| Formula | Symmetry | Case | Theory | Remark | Result |
|---|---|---|---|---|---|
| triclinic ordered Hf₀.₇₅Ti₀.₂₅O₂ | P-1 | n-type carriers | r2SCAN with spin–orbit coupling | The electrons are so heavy that they may hop rather than move in bands, which the calculation assumes | Seebeck coefficient S at T = 300 K and doping concentration 1e+18 cm⁻³ -767 uV/K; Seebeck coefficient S at T = 300 K and doping concentration 1e+19 cm⁻³ -568 uV/K; Seebeck coefficient S at T = 300 K and doping concentration 1e+20 cm⁻³ -370 uV/K; Seebeck coefficient S at T = 300 K and doping concentration 1e+21 cm⁻³ -171 uV/K |
| tetragonal ordered Ba₀.₅Sr₀.₅Nb₂O₆ | P4/mmm | hole transport | HSE06 with spin–orbit coupling | - | Seebeck coefficient S at T = 300 K and doping concentration 1e+18 cm⁻³ 757 uV/K; Seebeck coefficient S at T = 300 K and doping concentration 1e+19 cm⁻³ 559 uV/K; Seebeck coefficient S at T = 300 K and doping concentration 1e+20 cm⁻³ 361 uV/K; Seebeck coefficient S at T = 300 K and doping concentration 1e+21 cm⁻³ 167 uV/K |
| hexagonal NdPdAs (neodymium palladium arsenide) | P6₃/mmc | hole transport | r2SCAN with spin–orbit coupling | The undoped crystal's own electrons and holes change the coefficient by 10 μV/K or more up to 10²⁰ per cm³ at 300 K, up to 10²¹ at 600 K and up to 10²¹ at 900 K, and the second set's often at heavier doping and lower temperature too. Those values, of which some even have their sign reversed, hang on the overlap, and on giving electrons and holes the same relaxation time. r2SCAN can close a real gap. In the DFT code and without spin-orbit coupling, HSE06 gives these bands no gap | Seebeck coefficient S at T = 300 K and doping concentration 1e+18 cm⁻³ -7 uV/K; Seebeck coefficient S at T = 300 K and doping concentration 1e+19 cm⁻³ -7 uV/K; Seebeck coefficient S at T = 300 K and doping concentration 1e+20 cm⁻³ -6 uV/K; Seebeck coefficient S at T = 300 K and doping concentration 1e+21 cm⁻³ 10 uV/K |
| tetragonal La₂Cu₂O₂SeS | P4mm | n-type carriers | r2SCAN with spin–orbit coupling | - | Seebeck coefficient S at T = 300 K and doping concentration 1e+18 cm⁻³ -476 uV/K; Seebeck coefficient S at T = 300 K and doping concentration 1e+19 cm⁻³ -281 uV/K; Seebeck coefficient S at T = 300 K and doping concentration 1e+20 cm⁻³ -110 uV/K; Seebeck coefficient S at T = 300 K and doping concentration 1e+21 cm⁻³ -29 uV/K |
| cuspidine-type La₄Ga₂O₉ | - | hole transport | DFT-HSE06 | The holes are so heavy that they may hop rather than move in bands, which the calculation assumes | Seebeck coefficient S at T = 300 K and doping concentration 1e+18 cm⁻³ 755 uV/K; Seebeck coefficient S at T = 300 K and doping concentration 1e+19 cm⁻³ 557 uV/K; Seebeck coefficient S at T = 300 K and doping concentration 1e+20 cm⁻³ 359 uV/K; Seebeck coefficient S at T = 300 K and doping concentration 1e+21 cm⁻³ 166 uV/K |
| pyrochlore terbium titanate | - | n-type carriers | DFT-HSE06 | - | Seebeck coefficient S at T = 300 K and doping concentration 1e+18 cm⁻³ -545 uV/K; Seebeck coefficient S at T = 300 K and doping concentration 1e+19 cm⁻³ -349 uV/K; Seebeck coefficient S at T = 300 K and doping concentration 1e+20 cm⁻³ -170 uV/K; Seebeck coefficient S at T = 300 K and doping concentration 1e+21 cm⁻³ -83 uV/K |
| PbSnTe2 | R-3m | electrons | r2SCAN with spin–orbit coupling | The undoped crystal's own electrons and holes change the coefficient by 10 μV/K or more up to 10¹⁸ per cm³ at 300 K, up to 10¹⁹ at 600 K and up to 10²⁰ at 900 K, and the second set's often at heavier doping and lower temperature too. Those values, of which some even have their sign reversed, hang on the gap, and on giving electrons and holes the same relaxation time. r2SCAN usually makes a gap too narrow. HSE06 gives these bands a gap of 0.06 eV | Seebeck coefficient S at T = 300 K and doping concentration 1e+18 cm⁻³ -141 uV/K; Seebeck coefficient S at T = 300 K and doping concentration 1e+19 cm⁻³ -105 uV/K; Seebeck coefficient S at T = 300 K and doping concentration 1e+20 cm⁻³ -63 uV/K |
| rhombohedral KBBF | R-3c | n-type carriers | r2SCAN with spin–orbit coupling | - | Seebeck coefficient S at T = 300 K and doping concentration 1e+18 cm⁻³ -425 uV/K; Seebeck coefficient S at T = 300 K and doping concentration 1e+19 cm⁻³ -233 uV/K; Seebeck coefficient S at T = 300 K and doping concentration 1e+20 cm⁻³ -78 uV/K |